First-principles data

Task: estimate the r2SCAN molecular dynamics result for one impact of a neutral 25 eV Ar atom on hydroxylated monoclinic HfO2(001), with 7.6 bridging OH per nm², after adding 7.6 HF per nm² (straight down the normal, aimed 1.80 Å off the H atom sitting 0.1 Å above the top and 0.96 Å off the F atom sitting 0.9 Å below the top, slab at 0 K) (remark: the total energy wasn't well conserved; one trajectory, not a mean).
Answer: kinetic energy of all atoms neither sputtered nor reflected at the end of the run (330 fs) 7.62 eV, end-of-run PE gain (after 330 fs) 10.59 eV and dissipated energy E_diss from damping that mimics the surrounding solid (end of run, 330 fs) 6.19 eV